Formula & Space group & Case & Theory & Remark & Result \\
\hline
2H-CuGaO₂ & - & - & RPBE & doubtful & harmonic average of the effective mass of holes over crystal directions 3.275 m_e \\
ordered In₀.₇₅Ga₀.₂₅Se₀.₇₅S₀.₂₅ & P3m1, No. 156 & -0.75% biaxial strain in the (0001) plane & PBE+D3(BJ) & - & harmonic average of the effective mass of holes over crystal directions 0.204 m_e; elastic strain energy 0.853 meV per atom; average in-plane normal stress (+ tensile, − compressive) -0.640 GPa \\
LiSbS₂ & P3m1, No. 156 & - & r²SCAN+D3(BJ) & - & harmonic average of the effective mass of holes over crystal directions 0.166 m_e \\
ZnGeCl₆ & - & 2D sheet & GGA-PBEsol & doubtful & harmonic average of the effective mass of holes over crystal directions 1.949 m_e \\
KCu2NbSe4 & Ama2 & -2.4% biaxial strain in the (001) plane, other dimensions held & GGA-PBE & doubtful & harmonic average of the effective mass of holes over crystal directions 1.000 m_e \\
Sc₂YAlO₆ & P-6m2, No. 187 & at 16 GPa & LDA & doubtful & harmonic average of the effective mass of holes over crystal directions 1.920 m_e \\
SrAs₂O₆ & P-31m, No. 162 & on the lattice of CaAs2O6 & GGA-PBE & - & harmonic average of the effective mass of holes over crystal directions 2.764 m_e; polycrystalline shear modulus in the Voigt-Reuss-Hill approximation 70.35 GPa; aggregate Young's modulus Y (VRH) 183.0 GPa; elastic constant C11 319.7 GPa; elastic constant C12 136.7 GPa \\
Be₂YN₂Cl & P-6m2, No. 187 & +0.8% biaxial strain in the (0001) plane & LDA & doubtful & harmonic average of the effective mass of holes over crystal directions 1.256 m_e \\
GaTe & - & sheet, +6% uniaxial strain in its plane, at right angles to a shortest lattice vector & WC & - & harmonic average of the effective mass of holes over crystal directions 1.320 m_e \\
thortveitite-type Mg₂As₂O₇ & C2/m, No. 12 & - & LAK & doubtful & harmonic average of the effective mass of holes over crystal directions 2.656 m_e \\
h-BN & P6₃/mmc, No. 194 & at 2 GPa & GFN1-xTB (tight binding) & doubtful & harmonic average of the effective mass of holes over crystal directions 1.164 m_e \\
PbSiO₃ & Pm-3m, No. 221 & - & GLLB-SC & - & harmonic average of the effective mass of holes over crystal directions 0.568 m_e \\